Calculated properties

[DFT (PBEsol)] Cu6/Cu(111), non-reacted adsorption configuration (remark: the same calculation in r2SCAN+rVV10 missed its lab check): energy of the heaped or upright form less the flat-lying form = 0.40 eV
[r²SCAN+rVV10] a 4-atom W cluster on bare θ-TaN(0001), ending in Ta, unreacted with the surface (remark: this method missed its lab check; the program warned about an electronic state; the slab's magnetism may be an artefact): energy of the heaped or upright form less the flat-lying form = 1.92 eV
[rev-vdW-DF2] a 4-atom Pd cluster on monolayer MoS2, unreacted with the surface (remark: the same calculation in r2SCAN+rVV10 missed its lab check): energy of the heaped or upright form less the flat-lying form = -0.01 eV
[DFT (PBEsol)] 2-atom Ru cluster on the bare MgO(100) surface, non-reacted adsorption configuration (remark: the same calculation in r2SCAN+rVV10 missed its lab check): energy of the heaped or upright form less the flat-lying form = 0.75 eV
[rev-vdW-DF2] W_3 supported on CH₃-passivated Si(111), every top-layer Si atom capped by a single CH₃, non-reacted adsorption configuration (remark: the same calculation in r2SCAN+rVV10 missed its lab check; may include a change of the surface itself; rests on an intact structure that is metastable against reacting with the surface; the flat form isn't level): energy of the heaped or upright form less the flat-lying form = 0.02 eV
[r²SCAN+rVV10] W 6-atom cluster supported on TiN(111) with a complete O layer occupying the next layer of N sites, non-reacted adsorption configuration (remark: this method missed its lab check; an idealized termination): energy of the heaped or upright form less the flat-lying form = -0.80 eV
[RPBE] Ir4 cluster on W(110), non-reacted adsorption configuration (remark: the same calculation in r2SCAN+rVV10 missed its lab check): energy of the heaped or upright form less the flat-lying form = 2.81 eV
[HSE06+D3(BJ)//r²SCAN+rVV10] 6-atom Ni cluster on the bare GaN(10-10) surface, non-reacted adsorption configuration (remark: the same calculation in r2SCAN+rVV10 missed its lab check; the program warned about an electronic state; the flat form isn't level): energy of the heaped or upright form less the flat-lying form = 0.22 eV
[RPBE] a 6-atom Co cluster on Ru(0001), unreacted with the surface (remark: the same calculation in r2SCAN+rVV10 missed its lab check): energy of the heaped or upright form less the flat-lying form = 0.99 eV
[rev-vdW-DF2] Ir_5 cluster on α-cristobalite SiO₂(101) with 4.9 single silanols per nm², non-reacted adsorption configuration (remark: the same calculation in r2SCAN+rVV10 missed its lab check; may include a change of the surface itself; rests on an intact structure that is metastable against reacting with the surface; the flat form isn't level): energy of the heaped or upright form less the flat-lying form = 0.23 eV
[r²SCAN+rVV10] Mg_6 on clean α-Al₂O₃(0001), non-reacted adsorption configuration (remark: this method missed its lab check; the flat form isn't level): energy of the heaped or upright form less the flat-lying form = 0.40 eV
[rev-vdW-DF2] graphene-supported Co_4 cluster, non-reacted adsorption configuration (remark: the same calculation in r2SCAN+rVV10 missed its lab check): energy of the heaped or upright form less the flat-lying form = -1.00 eV